First-principles data

C15 MgZn2 (Fd-3m), Hf-on-Mg substitution, on 1 of 8 sublattice sites; SCAN (remark: doubtful: it includes the strain energy of another functional's geometry); substitution energy: -0.1 eV
VCr2O6 (P42/mnm), Nb substituting for V, 1 in 4; DFT (r2SCAN) (remark: doubtful: it includes the strain energy of another functional's geometry); substitution energy: -1.4 eV
WNbS3Te (P3m1), Fe substituting for Nb, 1 in 4; PBE+D3(BJ) (remark: doubtful); substitution energy: 0.8 eV
In2GaAlSb4 (P3m1), Zn-on-In substitution (site 1 of 2), -2.4% biaxial strain in the (0001) plane (indexed on the ordered cell), 1 in 8; DFT (PBE) (remark: doubtful: it includes the strain energy of another functional's geometry); substitution energy: -0.3 eV
GeBiSbTe4, Sn-on-Sb substitution in a sheet, on 1 of 4 sublattice sites; SevenNet-l3i5 (machine-learned potential); substitution energy: -0.3 eV
PbCdTe2 (R-3m), Cl substituting for Te, 1 in 14; PBE+rVV10L (remark: doubtful: it includes the strain energy of another functional's geometry); substitution energy: -1.1 eV
Ge5SiN8 (R-3m), B-on-Ge substitution (4-fold site), on 1 of 10 sublattice sites; DFT (PBEsol); substitution energy: 1.9 eV
CaGaGeH (P3m1), Sn substituting for Ga, 1 in 9; DFT (PBE) (remark: doubtful); substitution energy: 1.3 eV
IrAl3 (Pm-3m), Ni substituting for Ir, 1 in 8; MACE-MPA-0 (machine-learned potential); substitution energy: 0.9 eV
Ta3NbS7Se (P3m1), Sb-on-Se substitution, on 1 of 4 sublattice sites; optB88-vdW (remark: doubtful: it includes the strain energy of another functional's geometry); substitution energy: 2.0 eV
WMoSe2Te2 (P3m1), As-on-Se substitution (next to 3 Mo), on 1 of 8 sublattice sites; DFT (LDA) (remark: doubtful: it includes the strain energy of another functional's geometry); substitution energy: 1.2 eV
Sn5Ge3 (P-43m), P-on-Ge substitution, on 1 of 12 sublattice sites; PET-OMAD-S (machine-learned potential); substitution energy: 0.1 eV
Pt2GeSi (P2_1/m), Bi-on-Si substitution, on 1 of 8 sublattice sites; PET-OMat-S (machine-learned potential); substitution energy: 1.8 eV
MgZn5O6 (P3m1), F-on-O substitution (site 2 of 6), on 1 of 18 sublattice sites; DFT (PBE); substitution energy: 0.0 eV
InGaAsSb (R3m), Sn-on-Sb substitution, on 1 of 7 sublattice sites; PET-OMat-S (machine-learned potential); substitution energy: 0.6 eV
GaAlNAs (P3m1), Cd-on-Al substitution, -1% biaxial strain in the (0001) plane (indexed on the ordered cell), 1 in 9; revTPSS (remark: doubtful: it includes the strain energy of another functional's geometry); substitution energy: 2.1 eV
Ti3VAl2C2 (P3m1), Ta-on-Ti substitution (site 3 of 3), on 1 of 12 sublattice sites; DFT (PBEsol); substitution energy: 0.3 eV
Ni4GeSi3 (R3), Sb-on-Ge substitution, on 1 of 4 sublattice sites; PET-OMAD-S (machine-learned potential); substitution energy: 1.5 eV
Ga3Al2As5 (R3m), P-on-As substitution (site 1 of 5), on 1 of 20 sublattice sites; PET-MAD-S 1.6 (machine-learned potential); substitution energy: -0.1 eV
LaAlTe3 (I-4m2), Ba-on-La substitution, on 1 of 5 sublattice sites; PET-MAD-S 1.6 (machine-learned potential); substitution energy: 0.5 eV
Co3NiSi8 (Pm-3m), Ga-on-Si substitution, on 1 of 16 sublattice sites; DFT (LDA) (remark: doubtful: it includes the strain energy of another functional's geometry); substitution energy: 0.6 eV
Hg2SeTe (R3m), In substituting for Hg (next to 3 Se and 1 Te), 1 in 14; PBE+D3 (remark: doubtful: it includes the strain energy of another functional's geometry); substitution energy: -0.6 eV
SrCa2Cu3O6 (P2/m), N-on-O substitution (site 1 of 2), on 1 of 12 sublattice sites; PBE+D3 (remark: doubtful: it includes the strain energy of another functional's geometry); substitution energy: 4.3 eV
TiTaAl4 (Amm2), Ge substituting for Al (site 3 of 4), 1 in 24; DFT (PBE); substitution energy: 0.5 eV
WMoS4 (P-6m2), Fe-on-Mo substitution, on 1 of 4 sublattice sites; DFT (LDA) (remark: doubtful: it includes the strain energy of another functional's geometry); substitution energy: 2.9 eV
cristobalite-type BPO4 (I-4), Sn substituting for P, 1 in 5; DFT (PBEsol); substitution energy: 5.8 eV
Al2InGa3Sb6 (P31m), Pb substituting for Ga, 1 in 9; DFT (PBE) (remark: doubtful: it includes the strain energy of another functional's geometry); substitution energy: 0.9 eV
Ta2NbN3 (P-62m), Sb-on-Nb substitution, on 1 of 6 sublattice sites; DFT (PBE) (remark: doubtful: it includes the strain energy of another functional's geometry); substitution energy: 7.0 eV
C54 titanium disilicide (Fddd), W-on-Ti substitution, on 1 of 12 sublattice sites; WC (remark: doubtful: it includes the strain energy of another functional's geometry); substitution energy: 0.6 eV
CoV2O6 (cobalt metavanadate) (C2/m), Mo-on-vanadium substitution, on 1 of 6 sublattice sites; DFT (PBEsol); substitution energy: 1.4 eV
zinc-blende GaP (F-43m), Pb substituting for Ga, 1 in 16; PBE+D3; substitution energy: 2.2 eV
pyrite-type magnesium ditelluride, I-on-Te substitution, on 1 of 16 sublattice sites; DFT (PBEsol) (remark: doubtful: it includes the strain energy of another functional's geometry); substitution energy: 0.0 eV